First-principles data

With transition-state theory on optB88-vdW//r²SCAN+rVV10 (no better than guessing on published processes), we obtain for the initial uptake of HfCl4 after the inhibitor butylphosphonic acid (100 Pa; a layer with a one-molecule gap in each cell wherever it stays, which leaves SiOCH with none) on uncovered Cu(111) compared with a SiOCH surrogate, methylated amorphous SiO2 carrying 2.8 Si-bound CH3 and 1.4 OH per nm² (at 10 Pa precursor) (remark: r2SCAN+rVV10 missed its lab check on sticking probabilities; first steps on ideal surfaces, not a film's selectivity; one patch of a glass that a learned potential made; the slab may have a lower form; this approach missed its lab check on selectivity; uptake on Cu(111) is rough) a base-10 logarithm of the uptake rate on Cu(111) relative to SiOCH at 150 °C of -10.2, a base-10 logarithm of the uptake rate on Cu(111) relative to SiOCH at 250 °C of -8.7 and a base-10 logarithm of the uptake rate on Cu(111) relative to SiOCH at 350 °C of -7.4.